r2SCAN meta-GGA run on TiWZn in P4/nmm finished: volume = 16 Å³/atom
r²SCAN+rVV10 run on Ag2CuSbSe4 in I-42m finished: volume = 25 Å³/atom
r²SCAN+rVV10 run on Y6MnBi2 in P-62m finished: volume = 29 Å³/atom
r2SCAN meta-GGA run on Cs2HfO3 in Cmcm finished: volume = 22 Å³/atom